CuVTe2 [P21/m]
functional: r2SCAN
principal EFG component V_zz at the Cu site: 1.56 ×10²¹ V/m²
copper electric field gradient (EFG) asymmetry parameter: 0.63
modulus of the copper nuclear quadrupole coupling e²Qq/h: 8.29 MHz
highest-frequency Cu NQR line: 4.41 MHz
principal EFG component V_zz at the V site: 1.80 ×10²¹ V/m²
vanadium electric field gradient (EFG) asymmetry parameter: 0.73

NiCr11S16 [C2/m]
functional: r2SCAN
principal EFG component V_zz at the Ni site: -1.28 ×10²¹ V/m²
nickel electric field gradient (EFG) asymmetry parameter: 0.90
modulus of the nickel nuclear quadrupole coupling e²Qq/h: 5.03 MHz
highest-frequency Ni NQR line: 2.83 MHz

VRh2Pt4 [C2/m]
functional: r2SCAN
principal EFG component V_zz at the V site: 0.64 ×10²¹ V/m²
vanadium electric field gradient (EFG) asymmetry parameter: 0.44
modulus of the vanadium nuclear quadrupole coupling e²Qq/h: 0.811 MHz
highest-frequency V NQR line: 0.170 MHz
principal EFG component V_zz at the Rh site: -1.77 ×10²¹ V/m²
rhodium electric field gradient (EFG) asymmetry parameter: 0.39

Fe5Si [P-3m1]
functional: r2SCAN
principal EFG component V_zz at the Si site: 0.07 ×10²¹ V/m²
silicon electric field gradient (EFG) asymmetry parameter: 0.00

Ca5Ga2 [Ibam]
functional: r2SCAN
principal EFG component V_zz at the Ga site: -0.49 ×10²¹ V/m²
gallium electric field gradient (EFG) asymmetry parameter: 0.51
modulus of the gallium nuclear quadrupole coupling e²Qq/h: 2.02 MHz
highest-frequency Ga NQR line: 1.05 MHz

ZrFeIr [Imma]
functional: r2SCAN
principal EFG component V_zz at the Zr site: 0.63 ×10²¹ V/m²
zirconium electric field gradient (EFG) asymmetry parameter: 0.79
modulus of the zirconium nuclear quadrupole coupling e²Qq/h: 2.69 MHz
highest-frequency Zr NQR line: 0.736 MHz
principal EFG component V_zz at the Fe site: -4.79 ×10²¹ V/m²
iron electric field gradient (EFG) asymmetry parameter: 0.32

Mg2In3VS8 [R-3m]
functional: r2SCAN
principal EFG component V_zz at the Mg site: 0.26 ×10²¹ V/m²
magnesium electric field gradient (EFG) asymmetry parameter: 0.40
modulus of the magnesium nuclear quadrupole coupling e²Qq/h: 1.24 MHz
highest-frequency Mg NQR line: 0.362 MHz
principal EFG component V_zz at the In site: -3.08 ×10²¹ V/m²
indium electric field gradient (EFG) asymmetry parameter: 0.30

Sc4CuIn3 [P4/mmm]
functional: r2SCAN
principal EFG component V_zz at the Cu site: 2.67 ×10²¹ V/m²
copper electric field gradient (EFG) asymmetry parameter: 0.00
modulus of the copper nuclear quadrupole coupling e²Qq/h: 14.2 MHz
highest-frequency Cu NQR line: 7.10 MHz